- gas-phase dissociation Sc(vinyl)Cl2 → ScCl2 + C2H3: B2GP-PLYP-D3(BJ)//ωB97X-D3(BJ) (remark: not checked against measurements) bond cleavage energy at 0 K 3.70 eV
- surface-bound (CH3)3CNH on aluminum-terminated Al3Ta(110): RPBE//rev-vdW-DF2 (remark: the same calculation in rev-vdW-DF2 missed its lab check) formation energy E_f with respect to gaseous CH4, NH3 and H2 2.79 eV
- pristine TiN (100) facet, surface Ti atom (bonded to 5 N, and to Cl of the adsorbate; 0.1 Å below the adsorbate-free surface's top heavy atom; one of 3 alike) beside intact adsorbed AlCl3, adsorption density 0.86 nm⁻²: r²SCAN on r²SCAN+rVV10 geometries Bader effective charge of titanium in the ground state 1.81 e, q_Bader(Ti) with the core hole (hole charge included) 1.44 e, range of initial-state Ti 2p3/2 core-level shifts among like atoms (max − min) 0.11 eV
- NMe3 adsorbed on bare Ir(111), coverage 0.98 per nm², intact: rev-vdW-DF2 length of the shortest adsorbate-to-surface N-Ir bond 2.28 Å